DFT results

rev-vdW-DF2 run on adsorbed SiH3SiH2 on Mo(110) with preadsorbed Br at 6.2 atoms/nm², A = 1.12 nm² (remark: an adsorbed state may be short-lived) finished: net Bader charge on the adsorbate = -0.52 e, work function change on adsorption = 0.12 eV, highest harmonic wavenumber of the adsorbate = 2097 cm-1
rev-vdW-DF2 run on CH3CCH2(ads) on TiN(100) with N/Ti termination finished: net Bader charge on the adsorbate = -0.57 e, work function change on adsorption (one adsorbate per 1.07 nm²) = 0.50 eV, highest harmonic wavenumber of the adsorbate = 3016 cm-1
rev-vdW-DF2 run on CH3CHCH3 adsorbed on Si-terminated C54-TiSi2(111) finished: net Bader charge on the adsorbate = -0.62 e, work function change on adsorption (one adsorbate per 1.36 nm²) = -0.31 eV, highest harmonic wavenumber of the adsorbate = 3002 cm-1
r2SCAN+rVV10 run on SiMe3(NEt2) adsorbed on hydroxylated monoclinic HfO2(-111), with 2.3 terminal OH and 2.3 bridging OH per nm², undissociated, 0.76 molecules/nm² finished: net Bader charge on the adsorbate = 0.05 e, vacuum level shift on adsorption = -0.54 eV
rev-vdW-DF2 run on SiH2 adsorbed on Si-terminated hexagonal MoSi2(10-11) (remark: some starts fell apart, so it may be short-lived) finished: net Bader charge on the adsorbate = -0.18 e, work function change on adsorption (one adsorbate per 1.07 nm²) = -0.21 eV, highest harmonic wavenumber of the adsorbate = 2114 cm-1
r2SCAN+rVV10 run on N2H4 adsorbate on non-crystalline SiO2 with an areal density of 4.1 OH groups per nm², undissociated, 0.69 molecules/nm² (remark: one small patch, and a learned potential made the glass; the surface is metastable, as it has a lower form) finished: net Bader charge on the adsorbate = 0.13 e, vacuum level shift on adsorption = -0.13 eV
r2SCAN+rVV10 run on hexafluorobutadiene adsorbed on hydroxylated α-Al2O3(0001), with 15.3 bridging OH per nm², undissociated, 0.73 molecules/nm² finished: net Bader charge on the adsorbate = -0.04 e, vacuum level shift on adsorption = 0.08 eV
r2SCAN+rVV10 run on H-capped diamond(111) (one H on every first-layer C) with adsorbed SiCl4, undissociated, 1.14 molecules/nm² finished: net Bader charge on the adsorbate = -0.01 e, vacuum level shift on adsorption = -0.05 eV
rev-vdW-DF2 run on HfNI(ads) on HfN(100) with Hf/N termination (remark: the program warned about an electronic state) finished: net Bader charge on the adsorbate = -0.84 e, work function change on adsorption (one adsorbate per 1.03 nm²) = 1.08 eV, highest harmonic wavenumber of the adsorbate = 726 cm-1
r2SCAN+rVV10 run on CH4/NiAl(110) adsorption system with a bare substrate, undissociated, 1.08 molecules/nm² finished: net Bader charge on the adsorbate = -0.02 e, work function change on adsorption = -0.08 eV
rev-vdW-DF2 run on atomic N on NH-precovered Rh(111) (4.0 NH/nm²), A = 1.01 nm² finished: net Bader charge on the adsorbate = -0.69 e, work function change on adsorption = 0.06 eV, highest harmonic wavenumber of the adsorbate = 541 cm-1
rev-vdW-DF2 run on CHCHCHC/W(110) finished: net Bader charge on the adsorbate = -1.86 e, work function change on adsorption (one adsorbate per 1.14 nm²) = -0.38 eV, highest harmonic wavenumber of the adsorbate = 3033 cm-1
rev-vdW-DF2 run on CH3CHCHC/Mo3Si(110) (Si-terminated) finished: net Bader charge on the adsorbate = -1.83 e, work function change on adsorption (one adsorbate per 1.35 nm²) = -0.24 eV, highest harmonic wavenumber of the adsorbate = 2995 cm-1
rev-vdW-DF2 run on CH3C(O)NCH/Ru(0001) finished: net Bader charge on the adsorbate = -0.68 e, work function change on adsorption (one adsorbate per 1.02 nm²) = -1.05 eV, highest harmonic wavenumber of the adsorbate = 3070 cm-1
rev-vdW-DF2 run on Sc(CH3C(O)CHC(CH2)O)(acac)2 adsorbed on Al/Sc-terminated Al3Sc(111), acac: acetylacetonate finished: net Bader charge on the adsorbate = -3.94 e, work function change on adsorption (one adsorbate per 2.03 nm²) = -0.92 eV, highest harmonic wavenumber of the adsorbate = 3108 cm-1
rev-vdW-DF2 run on CCHCHCC(ads) on CoAl(110) with Al/Co termination finished: net Bader charge on the adsorbate = -1.64 e, work function change on adsorption (one adsorbate per 0.91 nm²) = -0.56 eV, highest harmonic wavenumber of the adsorbate = 3085 cm-1
r2SCAN+rVV10 run on trisilylamine adsorbed on hydroxylated monoclinic ZrO2(-111), with 4.5 bridging OH per nm², undissociated, 0.75 molecules/nm² finished: net Bader charge on the adsorbate = 0.17 e, vacuum level shift on adsorption = 0.40 eV
r2SCAN+rVV10 run on SiH4 adsorption on GaAs(110) bearing Ga–OH and As–H terminations, one per top atom, undissociated, 0.74 molecules/nm² (remark: the surface is metastable, as it has a lower form) finished: net Bader charge on the adsorbate = 0.00 e, vacuum level shift on adsorption = 0.04 eV
rev-vdW-DF2 run on CHCHCCH/NiSi(010) (Ni/Si-terminated, axis convention b < a < c) finished: net Bader charge on the adsorbate = -2.07 e, work function change on adsorption (one adsorbate per 1.16 nm²) = -0.43 eV, highest harmonic wavenumber of the adsorbate = 3038 cm-1
rev-vdW-DF2 run on OH adsorbed on Al-terminated θ-CuAl2(001) precovered with 13.7 O per nm², 1.46 nm² cell (remark: the surface itself rearranges; the layer rearranges into a lower form than its reference; the layer has a lower arrangement that the search missed; may include a further rebuilding of the surface) finished: net Bader charge on the adsorbate = -0.86 e, work function change on adsorption = -0.22 eV, highest harmonic wavenumber of the adsorbate = 3712 cm-1
r2SCAN+rVV10 run on adsorbed HI on bare Co(0001), undissociated, 1.19 molecules/nm² (remark: at best metastable, as a reacted form is lower in r2SCAN+rVV10) finished: net Bader charge on the adsorbate = 0.06 e, work function change on adsorption = -0.90 eV, magnitude of the adsorbate's Hirshfeld spin moment = 0.03 μB
rev-vdW-DF2 run on Ta(CH3O)2N adsorbed on N-terminated ε-TaN(10-11) finished: net Bader charge on the adsorbate = -0.82 e, work function change on adsorption (one adsorbate per 1.12 nm²) = -0.47 eV, highest harmonic wavenumber of the adsorbate = 3014 cm-1
r2SCAN+rVV10 run on NMe3 adsorbed on Si(100)-(2×1), with one Cl on each dimer atom, undissociated, 0.85 molecules/nm² finished: net Bader charge on the adsorbate = 0.03 e, vacuum level shift on adsorption = -0.24 eV
r2SCAN+rVV10 run on AlCl3/NiO(100) adsorption system with a bare substrate, undissociated, 0.73 molecules/nm² (remark: no Hubbard U) finished: net Bader charge on the adsorbate = 0.12 e, vacuum level shift on adsorption = 0.59 eV, magnitude of the adsorbate's Hirshfeld spin moment = 0.03 μB